First-principles data

With r2SCAN meta-GGA, we obtain for Y2ZrN (Immm, no. 71) (face: (0 1 0)) a mean surface energy of the equilibrium shape of 1.29 J/m², a share of the equilibrium shape on its main form of face of 26 %, a flatness of the equilibrium shape of 1.359, an elongation of the equilibrium shape of 1, a sphericity of the equilibrium shape of 0.92 and a formation energy of a 5 nm particle of -0.684 eV per atom.

Calculations on Mn8Si2B3 (Pmmn, no. 59) with r2SCAN meta-GGA yield a shear modulus of 115 GPa and a Young's modulus of 275 GPa.

Calculations on Ca2RuSi2 (Immm, no. 71) with r2SCAN meta-GGA yield a mean surface energy of the equilibrium shape of 1.019 J/m², a share of the equilibrium shape on its main form of face of 33 %, a flatness of the equilibrium shape of 1.02, an elongation of the equilibrium shape of 1.6, a sphericity of the equilibrium shape of 0.91 and a formation energy of a 5 nm particle of -0.396 eV per atom.

Calculations on Y3ThAs4 (Cmmm, no. 65) with r²SCAN+rVV10 yield a formation energy of -1.79 eV per atom.

Calculations on Cu2WO4 (P-1, no. 2) with r2SCAN meta-GGA yield a formation energy of -1.49 eV per atom.

With r2SCAN meta-GGA, we obtain for the (101) surface of Ti5TaC5 (C2/m) (slab: large) an adsorption energy of Cl by r2SCAN of -2.58 eV.

With r2SCAN meta-GGA, we obtain for the (111) surface of HfZrOs2 (Fm-3m) a surface energy of 3.00 J/m².

Calculations on MnSc2O4 (Fd-3m) with r2SCAN meta-GGA yield a density of 4.04 g/cm³, an energy above competing phases of 13 meV/atom and a cohesive energy of 6.52 eV/atom.

Calculations on a (1 0 0)-oriented surface of gersdorffite-P213 (NiAsS) with RPBE yield an adsorption energy of N by RPBE of 1.95 eV.

Calculations on Ca26Mg(O2)27 (I4/mmm, no. 139) with HSE06 hybrid DFT yield a calculated band gap of 5.09 eV.

Calculations on HfZr3N2 (R-3m, no. 166) with a learned potential, on slabs that it relaxed and DFT didn't yield a mean surface energy of the equilibrium shape, from slabs that a learned potential relaxed and DFT didn't of 2.04 J/m², a share of the equilibrium shape on its main form of face, from slabs that a learned potential relaxed and DFT didn't of 71.6 %, a flatness of the equilibrium shape, from slabs that a learned potential relaxed and DFT didn't of 1, an elongation of the equilibrium shape, from slabs that a learned potential relaxed and DFT didn't of 1.01 and a sphericity of the equilibrium shape, from slabs that a learned potential relaxed and DFT didn't of 0.89.

With HSE06 hybrid DFT, we obtain for Ge5As2Te8 (P-3m1, no. 164) a calculated band gap of 0.24 eV.

Calculations on TiTaTc2 (Fm-3m, no. 225) with r2SCAN meta-GGA yield an elongation of the equilibrium shape of 1, a flatness of the equilibrium shape of 1, a share of the equilibrium shape on its main form of face of 47 %, a mean surface energy of the equilibrium shape of 3.077 J/m², a formation energy of a 5 nm particle of -0.223 eV per atom and a sphericity of the equilibrium shape of 0.97.

With r2SCAN meta-GGA, we obtain for the (1 0 0) Zr2Ti3Ge4 surface (P21/c, no. 14) an adsorption energy of F by r2SCAN of -2.373 eV.

Calculations on Zn8Ge8Sb15P (C2, no. 5) with HSEsol yield a net magnetic moment of 0.00 μB per atom.

Calculations on Pd8RuSe15 (R3, no. 146) with r²SCAN+rVV10 yield a calculated band gap of 0.00 eV.

With r²SCAN+rVV10, we obtain for the (11-20) ZnHfN2 surface (P3m1, no. 156) (remark: a learned potential puts a cut that couldn't be used 0.16 J/m² lower) a semilocal electron affinity of 1.75 eV and a semilocal ionisation energy of 4.38 eV.

With the study of doping limits (r²SCAN+rVV10, against HSE06's band edges), we obtain for KLi3Al4Se6 (C2/m, no. 12) a n-type doping limit below the conduction-band bottom of 0.80 eV and a p-type doping limit above the valence-band top of 0.44 eV.

With HSE06 hybrid DFT, we obtain for CaTi2SnO6 (Amm2, no. 38) a calculated least direct gap of 2.89 eV and a calculated band gap with spin-orbit coupling of 2.89 eV.

With HSE06 hybrid DFT, we obtain for Ca2NF (I41/amd, no. 141) a volume of 15.5 Å³ per atom.

Calculations on YBO3 (Cmcm, no. 63) with r2SCAN meta-GGA yield a depth of the self-trapped electron's level of 1.65 eV, an electron self-trapping energy of 0.48 eV and a depth of the level of an electron self-trapped on Y of 1.65 eV.

With r2SCAN meta-GGA, we obtain for Ce2FeIr3 (R-3m, no. 166) a volume of 17.9 Å³ per atom.

With HSE06, as a correction to r²SCAN+rVV10, we obtain for the (101) surface of Ca2BeSi2O7 (P-421m) (remark: about 1.5 eV more on a face of like energy) an ionisation energy by HSE06 at the most stable face of 7.69 eV and an electron affinity by HSE06 of 0.76 eV.

With r2SCAN meta-GGA, we obtain for SrTi2Bi2O (P4/mmm, no. 123) a volume of 23.2 Å³ per atom.

With r²SCAN+rVV10, we obtain for Ba7TiN6 (Pbcn) an elongation of the equilibrium shape of 1.16, a flatness of the equilibrium shape of 1.006, a mean surface energy of the equilibrium shape of 0.75 J/m² and a formation energy of a 5 nm particle of -0.815 eV per atom.

With r²SCAN+U, we obtain for the (1 -1 0) Li4Cr2Ti3V3O16 surface (P1, no. 1) (on: cation) (remark: with the H2O split) an adsorption energy of H2O on a metal or metalloid ion of -1.18 eV and an adsorption energy of H2O on a metal or metalloid ion less that of NH3 of -0.05 eV.

With r²SCAN+U, we obtain for FePO4·H2O (C2/c, no. 15) a formation energy of -1.85 eV per atom.

With r2SCAN meta-GGA, we obtain for MgGeF6 (R-3, no. 148) a shear modulus of 40 GPa and a Young's modulus of 83 GPa.

With r2SCAN meta-GGA, we obtain for the (1 0 0) B2 NdZn surface a surface energy of 1.19 J/m².

Calculations on the (1 3 0) Sc4AsS2 surface (Cmcm, no. 63) with r2SCAN meta-GGA yield a work function of 3.14 eV.

With r2SCAN meta-GGA, we obtain for the (10-1) surface of Bi5Ir2O12 (C2/m) an adsorption energy of H2O by r2SCAN of -0.72 eV, an adsorption energy of NH3 by r2SCAN of -0.58 eV and an adsorption energy of H2O less that of NH3 by r2SCAN of -0.145 eV.

With r²SCAN, from the Fermi surface, we obtain for SrRhBi (Pnma, no. 62) a mean plasma frequency of 3.16 eV.